Computed values

bond cleavage in WBr5* forming WBr4* + Br* on Si-terminated tetragonal WSi2(112) after preadsorption of 5.6 Br atoms nm⁻², lateral cell area: 1.24 nm²; rev-vdW-DF2 (remark: the layer has a lower arrangement that the search missed; the surface itself rearranges; the layer rearranges into a lower form than its reference); W-Br bond length in the transition state (breaking bond) 3.02 Å; TS imaginary mode frequency with a frozen slab (absolute value) 47 cm⁻¹; transition-state net Bader charge of the adsorbate -1.31 e; change in forward activation energy on including zero-point energy 0.00 eV